First-principles data

- CH3PBr2 [Cm, monoclinic]: HSE06 computed bandgap 3.67 eV
- CsC6P [C2/m, monoclinic]: r2SCAN+rVV10 volumetric mass density 2.74 g cm⁻³, atomization energy per atom 6.38 eV per atom
- EuZn2Si2 (europium zinc silicide) [I4/mmm, tetragonal]: r2SCAN V/N 18.2 Å^3/atom
- Ni-Zn compound Ni8Zn [I4/mmm, tetragonal]: r2SCAN volumetric mass density 9.22 g cm⁻³, decomposition energy ΔE_d (compound minus competing phases) 22 meV per atom, atomization energy per atom 4.33 eV per atom, Fermi-level density of states 1.10 per eV per atom
- ScCoAs (scandium cobalt arsenide) [Pnma, orthorhombic], no spin: r2SCAN K_0 151 GPa
- Tl3Fe3O9B2 [P321, trigonal]: r2SCAN (remark: the magnetic order is undecided) magnetic moment 0.00 μ_B/atom
- Li4SnS4 (lithium orthothiostannate) [P2221, orthorhombic]: r2SCAN formation energy -1.12 eV per atom
- rosiaite (lead metaantimonate): r2SCAN magnetic moment 0.00 μ_B/atom
- ZrCoSi (zirconium cobalt silicide) [Pnma, orthorhombic]: r2SCAN volumetric mass density 6.68 g cm⁻³, decomposition energy ΔE_d (compound minus competing phases) -37 meV per atom, atomization energy per atom 5.84 eV per atom, Fermi-level density of states 0.45 per eV per atom
- ReBaO3Cl3 [Cc, monoclinic]: r2SCAN+rVV10 V/N 21.6 Å^3/atom
- Hg3CrO2F6 [R-3m]: r2SCAN+U+rVV10 V/N 13.8 Å^3/atom
- CsSi2O3N [I212121, orthorhombic]: r2SCAN+rVV10 magnetic moment 0.00 μ_B/atom
- W-Co-Ni-Be compound W4Co2Ni3Be3 [Amm2, orthorhombic]: r2SCAN formation energy -0.12 eV per atom
- Zr-Fe-In compound Zr6FeIn2 [P-62m, hexagonal]: r2SCAN V/N 21.7 Å^3/atom
- SrGe4O9 [P321, trigonal]: HSE06 computed smallest direct gap 5.22 eV, volumetric mass density 4.84 g cm⁻³, decomposition energy ΔE_d (compound minus competing phases) -19 meV per atom
- Be2ScF7 [C2/m]: r2SCAN volumetric mass density 1.93 g cm⁻³, decomposition energy ΔE_d (compound minus competing phases) 43 meV per atom, atomization energy per atom 5.54 eV per atom